DFT results

formula	case	method	remark	result
SiH4 adsorbed on the clean TaC(100) surface	coverage 0.78 per nm², intact	r2SCAN+rVV10	this method missed its lab check	adsorption energy (negative if bound) -1.17 eV
Hf(NEtMe)4 adsorbed on Mo(110), with half a layer of O in threefold hollows (2×1)	coverage 0.55 per nm², intact	vdW-DF2	not checked against measurements; at best metastable, as a reacted form is lower in r2SCAN+rVV10	adsorption energy (negative if bound) -1.32 eV
SiMe2(OMe)2 adsorbed on α-cristobalite SiO2(101) with 4.9 single silanols per nm²	coverage 0.61 per nm², intact	HSE06-D3//r2SCAN+rVV10	the same calculation in r2SCAN+rVV10 missed its lab check	adsorption energy (negative if bound) -1.10 eV
SiMe3(OH) adsorbed on hydroxylated anatase TiO2(001), with 4.7 terminal OH per nm²	coverage 0.78 per nm², intact	r2SCAN+rVV10	not checked against measurements; the real surface's reconstruction is left out	adsorption energy (negative if bound) -0.98 eV
O atom adsorbed on the amorphous HfO2 surface at 6.7 OH/nm²	coverage 0.84 per nm²	RPA+rSE@PBEsol//r2SCAN+rVV10	not checked against measurements; one small patch, and a learned potential made the glass; a bond of the surface opens	adsorption energy (negative if bound) -2.49 eV
SiH4 adsorbed on Ge(100)-(2×1), with one OH and one H on each dimer, and every OH on the same side of the row	coverage 0.78 per nm², intact	rev-vdW-DF2//r2SCAN+rVV10	not checked against measurements	adsorption energy (negative if bound) -0.28 eV
acetic acid adsorbed on hydroxylated β-Ga2O3(010), with 5.8 terminal OH and 5.8 bridging OH per nm²	coverage 0.73 per nm², intact	r2SCAN+rVV10	not checked against measurements	adsorption energy (negative if bound) -1.47 eV
O2(ads) on clean W(110)	coverage 0.88 per nm², intact	RPBE	the same calculation in r2SCAN+rVV10 missed its lab check; at best metastable, as a reacted form is lower in r2SCAN+rVV10	adsorption energy (negative if bound) -1.21 eV
SiCl2* on the Si-terminated RhSi(011) surface (MnP structure type, axes b < a < c)	-	RPBE//rev-vdW-DF2	the same calculation in rev-vdW-DF2 missed its lab check	adsorption energy E_ads (negative = bound) -1.89 eV; E_f [HCl(g)/SiH4(g)/H2(g) reference] -1.98 eV
GaMe2(OiPr) adsorbed on hydroxylated α-Al2O3(0001), with 15.3 bridging OH per nm²	coverage 0.73 per nm², intact	r2SCAN+rVV10	not checked against measurements; counts from the monomer, though the vapour can be largely dimers	adsorption energy (negative if bound) -1.82 eV
H2S* on bixbyite In2O3(111) fluorinated to 10.1 F per nm²	coverage 0.56 per nm², intact	r2SCAN+rVV10	not checked against measurements; one of several forms of this termination; a bond of the surface opens	adsorption energy (negative if bound) -1.16 eV
H2O adsorbed on zinc-blende ZnS(110), with one H2S for each top Zn, a third of them split into SH and H	coverage 0.82 per nm², intact	HSE06-D3//r2SCAN+rVV10	not checked against measurements; the surface is metastable, as it has a lower form	adsorption energy (negative if bound) -0.50 eV
Ru(10-15) with adsorbed N2	-	RPBE//rev-vdW-DF2	the same calculation in rev-vdW-DF2 missed its lab check	adsorption energy E_ads (negative = bound) -0.12 eV; formation energy referenced to gas-phase NH3 and H2 1.49 eV
Sn(OMe)4 adsorbed on bare Cu(111)	coverage 1.14 per nm², intact	rev-vdW-DF2	the same calculation in r2SCAN+rVV10 missed its lab check; partly dissociated, with a bond stretched by over 18%	adsorption energy (negative if bound) -2.46 eV
BH3 adsorbed on a bare NiSi(010) slab, Pnma convention with the shortest lattice constant along b	coverage 0.89 per nm², intact	vdW-DF2	not checked against measurements; the thin slab distorts; counts from the monomer, though the vapour can be largely dimers; the surface is metastable, as it has a lower form	adsorption energy (negative if bound) -0.80 eV
Pt(MeCp)Me3 adsorbed on TiN(111), with a full layer of O in the places of the next N, and H on one O in three	coverage 1.08 per nm², intact	r2SCAN+rVV10	not checked against measurements; an idealized termination	adsorption energy (negative if bound) -0.91 eV
BuNH2 adsorbed on amorphous Si3N4 with 4.3 NH2 and 4.3 NH per nm²	coverage 0.86 per nm², intact	rev-vdW-DF2//r2SCAN+rVV10	not checked against measurements; one small patch, and a learned potential made the glass; the surface is metastable, as it has a lower form; a bond of the surface opens	adsorption energy (negative if bound) -0.95 eV
Hdmap adsorbed on Ni(111)	Hdmap: 1-dimethylamino-2-propanol	r2SCAN+rVV10//rev-vdW-DF2	the same calculation in rev-vdW-DF2 missed its lab check	adsorption energy E_ads (negative = bound) -1.34 eV; formation energy relative to CH4(g), H2O(g), NH3(g) and H2(g) 3.74 eV
NH3 adsorbed on Rh(111) with a precoverage of 6.0 NH nm⁻²	1.01 nm² cell	r2SCAN+rVV10//rev-vdW-DF2	the same calculation in rev-vdW-DF2 missed its lab check on clean surfaces; the slab's lower magnetic state isn't used	adsorption energy E_ads (negative = bound) -0.85 eV; change in adsorption energy relative to the clean surface (positive = weaker binding) 0.41 eV
Si(100)-(2×1) with one Cl on each dimer atom and adsorbed ClF3	coverage 0.85 per nm², intact	rev-vdW-DF2//r2SCAN+rVV10	not checked against measurements; at best metastable, as a reacted form is lower in r2SCAN+rVV10	adsorption energy (negative if bound) -0.18 eV
hexafluorobutadiene adsorbed on fluorinated wurtzite ZnO(10-10), with 11.9 F per nm²	coverage 0.75 per nm², intact	rev-vdW-DF2//r2SCAN+rVV10	not checked against measurements; the surface is metastable, as it has a lower form; a bond of the surface opens	adsorption energy (negative if bound) -0.43 eV
Al(CH3)3* on Al/Ni-terminated NiAl(110) precovered with 7.5 CH3/nm²	0.94 nm² cell	r2SCAN+rVV10//rev-vdW-DF2	the same calculation in rev-vdW-DF2 missed its lab check on clean surfaces	adsorption energy E_ads (negative = bound) -0.66 eV
OH(ads) on clean Pt(111)	coverage 0.94 per nm², intact	RPBE	the same calculation in r2SCAN+rVV10 missed its lab check	adsorption energy (negative if bound) -1.86 eV
aniline adsorbed on GaN(0001), with OH on three in four of the top Ga atoms and H2O on the rest	coverage 0.95 per nm², intact	RPBE-D3//r2SCAN+rVV10	not checked against measurements; the slab has an unscreened polarization field; the surface is metastable, as it has a lower form; at best metastable, as a reacted form is lower in r2SCAN+rVV10	adsorption energy (negative if bound) -0.65 eV
SiCl4 adsorbed on Si-terminated Mo5Si3(110)	-	RPBE//rev-vdW-DF2	the same calculation in rev-vdW-DF2 missed its lab check	adsorption energy E_ads (negative = bound) 0.22 eV; E_f [HCl(g)/SiH4(g)/H2(g) reference] -2.53 eV
H2 adsorbed on the Si-terminated HfSi(210) surface (b < c < a)	-	r2SCAN+rVV10//rev-vdW-DF2	the same calculation in rev-vdW-DF2 missed its lab check	adsorption energy E_ads (negative = bound) -0.44 eV
MoF5 on Si-terminated tetragonal MoSi2(112) in the presence of preadsorbed fluorine (9.7 × 10¹⁴ atoms/cm²)	1.24 nm² cell	rev-vdW-DF2	this method missed its lab check on clean surfaces; the surface itself rearranges; the layer rearranges into a higher form than its reference, and a lower one may exist; an adsorbed state may be short-lived; it may split as it lands; may include a further rebuilding of the surface	adsorption energy E_ads (negative = bound) -0.61 eV; change in adsorption energy relative to the clean surface (positive = weaker binding) 2.14 eV
O2 adsorbed on Si-terminated ZrSi2(021) (axes c < a < b)	-	optB88-vdW//rev-vdW-DF2	the same calculation in rev-vdW-DF2 missed its lab check; some starts fell apart, so it may be short-lived	adsorption energy E_ads (negative = bound) -2.99 eV; formation energy referenced to gas-phase H2O and H2 1.78 eV
SiMe3Cl adsorbed on Si0.5Ge0.5(100)-(2×1), with one Cl on each dimer atom	coverage 0.82 per nm², intact	ωB97M-V//r2SCAN+rVV10	not checked against measurements; one random arrangement of the alloy	adsorption energy (negative if bound) -0.34 eV
AlMe2Cl on the (110) face of bare GaAs	coverage 0.74 per nm², intact	r2SCAN+rVV10	this method missed its lab check; counts from the monomer, though the vapour can be largely dimers	adsorption energy (negative if bound) -1.60 eV